(001)Ge/GeO2 structure (model no. 2), mean line of the regular Ge atoms inside the Ge in a stack; PBEsol ΔSCF on HSE06 geometries (remark: one small model of the interface); difference of the Ge 2p binding energy from that of gaseous GeH4 (the solid's counted from the valence band maximum of Ge, and the gas's from the vacuum level): -7.23 eV